When perovskite LaLuO3 ((110) film at +2% biaxial strain, space group Pnma, pseudocubic axes a ≤ b) is calculated with PBEsol on r²SCAN+rVV10 geometries (remark: not checked against measurements), the average BEC of La along a is 4.30 e, the ⟨Z*<sub>bb</sub>⟩ of La is 4.30 e, the average Born effective charge of La along the c axis is 3.77 e, the average BEC of Lu along a is 3.84 e, the ⟨Z*<sub>bb</sub>⟩ of Lu is 3.84 e and the average Born effective charge of Lu along the c axis is 3.80 e.